{"formula": "ScIn₂GaO₆", "sg": "R3, rhombohedral", "case": "+2% biaxial strain in the (0001) plane, other dimensions held", "xc": "DFT (PBE)", "average nearest-neighbor distance [angstrom]": 2.102, "minimum first-shell coordination distance d_min of In [angstrom]": 2.158, "longest In–neighbour distance in the first coordination sphere [angstrom]": 2.358}
{"formula": "ferroelectric orthorhombic hafnium oxide", "xc": "HSEsol", "calculated E_g^dir [eV]": 6.077, "measured": "HfO2 (phase not stated): smallest direct gap 5.9 eV"}
{"formula": "Si₅GeN₈", "sg": "Cc, monoclinic", "case": "+4.5% shear strain between [001] and [010]", "xc": "DFT (PBEsol)", "effective mass of electrons [m0]": 0.51}
{"formula": "Hf5TaN6", "sg": "P2/m", "xc": "r2SCAN meta-GGA", "cell volume per atom [A^3/atom]": 11.3}